Computed values

crystal; symmetry; system; functional; remark; result; lab value
trigonal ordered Hg0.5Zn0.5S0.5Se0.5; No. 156; -; Stillinger-Weber (force field); -; volume 23.8 Å³/atom; -
cubic antiperovskite CMn3Zn; -; FM ordering; AM05; -; "density of states N(E) averaged over approximately EF ± 0.4 eV 0.825 states/eV per atom; spin polarization around the Fermi energy -27.02 %; largest single-site spin moment (m_max) 2.227 μ_B"; CMn3Zn (cubic, Pm-3m): ordered moment 1.6 μB (for Mn, ferromagnetic cubic phase, between 233 K and 380 K)
monoclinic ordered Si0.5Ge0.5; No. 6; uniaxially strained by +1.6% along [010]; HSE06@PBE; -; calculated direct gap Eg,dir 0.683 eV; -
orthorhombic O3RuSr; No. 63; -; DFT (LDA); doubtful: it includes the strain energy of another functional's geometry; ΔE relative to I4/mcm 19.80 meV per atom; -